When K3O(NO2) in No. 108 is calculated with an optimally tuned hybrid (PBE-based), the min. direct gap minus Eg (optimally tuned hybrid DFT) is 0.08 eV, the tuned short-range Hartree–Fock exchange fraction is 29.6 % and the Wannier spread Ω of the orbital used for tuning is 1.40 Å².

When Y4Mg3Pt2 in No. 10 is calculated with r2SCAN meta-GGA (remark: −0.55 eV on another face), the E_ads(H) − E_ads(CH3) (r²SCAN) is -0.80 eV.